First-principles data

With DFT (r2SCAN), we obtain for SnTiMn₂Ba₄O₁₁ (P4₂/mmc, No. 131) a formation energy from the elements of -2.72 eV/atom.
With r2SCAN+rVV10, we obtain for a PrK₂Cl₅(2 1 0) slab (Pnma, No. 62) a surface energy γ of 0.35 J/m^2.
Calculations on CaV5O7 (P21) with r2SCAN+U yield an energy by which the lowest altermagnetic ordering is favored over its best non-AM competitor of -71.0 meV per magnetic atom.
Calculations on CrAlO₄F (Pnnm, No. 58) with r2SCAN+rVV10 yield a density of 2.69 g/cc, an E_compound − E_competing phases of 9 meV per atom and an energy of cohesion of 5.33 eV/atom.